Calculated properties

r2SCAN+rVV10 run on Si(001)-(2×1)-H surface with SB steps (unrebonded), reaction SiH4(g) + H* → SiH3* + H2(g) (exchange with a surface group; the molecule's Si atom gives one of its own H atoms to the leaving group, and takes the surface's) at a surface Si atom at a step's edge, 4.73 nm² simulation cell finished: transition-state interatomic distance of the Si–Si bond made in the reaction = 3.74 Å, d(Si–H) at the TS (bond formed) = 2.79 Å, transition-state interatomic distance of the H–H bond made in the reaction = 1.14 Å, length of the shortest of 3 scissile Si–H bonds in the TS geometry = 1.50 Å, TS bond length r(Si–H), longest of 3 bonds broken in the reaction = 1.64 Å, lower bound on the TS imaginary frequency = 1059 cm-1
r2SCAN+rVV10 run on otherwise hydrogen-covered silicon (001)-(2×1) surface, reaction SiHCl3(g) → SiCl3* + H* (dissociative adsorption; SiCl3 goes to the Si atom and H to the Ge atom) at the two atoms of one dimer (bare Si and bare Ge), 2.36 nm² simulation cell finished: transition-state interatomic distance of the Si–Si bond made in the reaction = 2.97 Å, d(H–Ge) at the TS (bond formed) = 1.81 Å, R(Si-H) in the transition-state geometry, bond broken = 1.57 Å, lower bound on the TS imaginary frequency = 123 cm-1